Simulation summary

BaRu4Sb12 [Im-3], (310) surface by r2SCAN meta-GGA => surface formation energy 0.9 J/m2
S4N2 [P42nm], (100) surface by r2SCAN meta-GGA => valence band maximum below the vacuum level 5.5 eV
Ba6SnO2 [C2/m] by r2SCAN+rVV10 (remark: the magnetic order is undecided) => max. atomic moment 0.04 μB, saturation magnetization 0.05 T, absolute value of the spin polarization at E_F 1 %
Y3Ti2N4 [P-3m1] by r2SCAN meta-GGA => width of the hyperbolic energy window 0.00 eV, CIE 1976 a,b chroma 28, color coordinate L* 74, a* (CIE 1976 L*a*b*) 8, b* 27, smallest principal plasma frequency ħω_p 1.85 eV